DFT results

tetragonal NaGaTe2 (space group P-4m2, No. 115) / r2SCAN / onset of strong absorption (10 per μm) 2.625 eV / reflectance at 589 nm 22.62 % / refractive index at 589 nm 2.808 / extinction coefficient at 589 nm 0.120 / refractive index at 193 nm 1.750 / extinction coefficient at 193 nm 2.136
SrCuGe3 (space group I4mm), on the lattice of SrPdGe3 / PBEsol / mean distance to the nearest neighbour 2.647 Å / mean distance from the Cu site to its 5 nearest neighbours 2.489 Å
hexagonal Zr2NiAs2 (space group P6_3/mmc, No. 194) / PBEsol+SOC / density of states within about 0.2 eV of the Fermi level 0.198 states/eV per atom
orthorhombic dicobalt boride (space group Fddd, No. 70) / PBEsol / formation energy -0.31 eV per atom
rhombohedral Cd3S2Se (space group R3m, No. 160) / r2SCAN / formation energy -0.80 eV per atom
orthorhombic Zr2N2O (space group Cmc2_1, No. 36), lattice parameters set to Ti2N2O values / RS-DDH / calculated band gap 1.63 eV
monoclinic UZn2P2O10 (space group C2/m, No. 12) / HISS / volume 12.9 Å³ per atom
cubic TiCu5 (space group F-43m, No. 216), +1.5% axial strain in the [110] direction / WC / density of states within about 0.2 eV of the Fermi level 0.709 states/eV per atom
monoclinic potassium pentaselenide (space group C2/m, No. 12) / r2SCAN / elastic Debye temperature 179.4 K
monoclinic Na2H2Te (space group C2/c, No. 15) / PBEsol+D3(BJ) / calculated smallest direct gap 3.043 eV
rhombohedral In5Al3As4Sb4 (space group R3m, No. 160) / PET-OMAD-S (machine-learned potential) / shear modulus (Hill average) 23.24 GPa / Young's modulus (Hill average) 60.33 GPa / elastic constant C11 84.74 GPa / elastic constant C12 33.44 GPa / elastic constant C13 29.59 GPa / elastic constant C33 93.33 GPa
orthorhombic CsMg3CdBi3 (space group Pmm2, No. 25) / EV93 / mean electron effective mass 0.15 electron masses